DFT results

Within RPBE//rev-vdW-DF2, the decomposition of surface-bound SiH$_{2}$Cl to surface-bound SiHCl and hydrogen adatom on Ni(111) is found to have an E$_{TS}$ − E$_{IS}$, with the adsorbed reactant as initial state of 0.26 eV.